{"formula": "Y2AgP2O", "sg": "C2/m, #12", "xc": "r2SCAN", "number of electrons in occupied 2p states per O atom": 4.9, "centroid of the occupied O 2p PDOS (E_VBM = 0) [eV]": -4.94}
{"formula": "La2PtZn3Ga4", "sg": "P-4m2", "xc": "r2SCAN", "number of electrons in occupied 5d states per La atom": 2.3, "occupied La 5d band center relative to the Fermi level [eV]": -2.29, "number of electrons in occupied 4f states per La atom": 0.2, "occupied La 4f band center relative to the Fermi level [eV]": -1.68, "number of electrons in occupied 5d states per Pt atom": 9.0, "occupied Pt 5d band center relative to the Fermi level [eV]": -3.30}
{"formula": "LiMg(NH3)2(BH4)3", "sg": "P63/m, #176", "xc": "r2SCAN", "number of electrons in occupied 2p states per B atom": 2.8, "centroid of the occupied B 2p PDOS (E_VBM = 0) [eV]": -0.93, "number of electrons in occupied 2p states per N atom": 4.4, "centroid of the occupied N 2p PDOS (E_VBM = 0) [eV]": -3.82, "number of electrons in occupied 1s states per H atom": 0.8, "centroid of the occupied H 1s PDOS (E_VBM = 0) [eV]": -2.77}
{"formula": "Ti4VSe8", "sg": "C2/m, #12", "xc": "r2SCAN", "number of electrons in occupied 3d states per Ti atom": 2.7, "occupied Ti 3d band center relative to the Fermi level [eV]": -2.93, "number of electrons in occupied 3d states per V atom": 3.8, "occupied V 3d band center relative to the Fermi level [eV]": -1.80, "number of electrons in occupied 4p states per Se atom": 4.6, "occupied Se 4p band center relative to the Fermi level [eV]": -3.57}
{"formula": "La2PdAl3", "sg": "R-3m, #166", "xc": "r2SCAN", "number of electrons in occupied 3p states per Al atom": 2.1, "occupied Al 3p band center relative to the Fermi level [eV]": -2.64}
{"formula": "Ca2Rh12Si7", "sg": "P-6, #174", "xc": "r2SCAN", "number of electrons in occupied 4d states per Rh atom": 8.4, "occupied Rh 4d band center relative to the Fermi level [eV]": -2.90, "number of electrons in occupied 3p states per Si atom": 2.7, "occupied Si 3p band center relative to the Fermi level [eV]": -4.12}
{"formula": "Sr2Ir2In3Sn", "sg": "Cm, #8", "xc": "r2SCAN", "number of electrons in occupied 5d states per Ir atom": 8.3, "occupied Ir 5d band center relative to the Fermi level [eV]": -2.20, "number of electrons in occupied 5s states per In atom": 1.3, "occupied In 5s band center relative to the Fermi level [eV]": -5.64, "number of electrons in occupied 5p states per In atom": 2.3, "occupied In 5p band center relative to the Fermi level [eV]": -2.74}
{"formula": "PtBi3Te", "sg": "P21/m, #11", "xc": "r²SCAN+rVV10", "number of electrons in occupied 5d states per Pt atom": 9.0, "occupied Pt 5d band center relative to the Fermi level [eV]": -3.55, "number of electrons in occupied 6s states per Bi atom": 1.9, "occupied Bi 6s band center relative to the Fermi level [eV]": -10.98, "number of electrons in occupied 6p states per Bi atom": 2.9, "occupied Bi 6p band center relative to the Fermi level [eV]": -3.26}